hexagonal GaTi3N2 (P63/mmc) by anisotropic Eliashberg theory in r2SCAN -> Tc (anisotropic Eliashberg, r2SCAN) 6.8 K